Computed values

compound & symmetry & system & theory & result \\
\hline
Sr2Ag3In & Cm & at 3 GPa & HSEsol+SOC & density of states within about 0.2 eV of the Fermi energy 0.472 states/eV per atom \\
chalcopyrite MgSnP$_{2}$ & - & +1.2% axial strain in the [110] direction & DFT (PBEsol) & volume 25 A^3/atom \\
Sn$_{4}$PbGeSi$_{2}$ & Cm, monoclinic & biaxially strained by +3% in the (001) plane, cell otherwise fixed & HSEsol & density of states within about 0.2 eV of the Fermi energy 0.044 states/eV per atom; elastic strain energy 19.62 meV atom⁻¹; mean in-plane stress (negative in compression) 3.382 GPa \\
Cr$_{3}$N$_{2}$ & R$\bar{3}$m, rhombohedral & - & r²SCAN+rVV10 & formation energy -0.5 eV per atom \\